| compound | symmetry | theory | remark | energy of mixing ΔE_mix (reference states: HfTi2Os3Al6 and HfTi2Fe3Al6, both in space group Imm2) [meV/atom] |
|---|---|---|---|---|
| HfTi2FeOs2Al6 | Imm2 | LAK | doubtful: it includes the strain energy of another functional's geometry | -7.309 |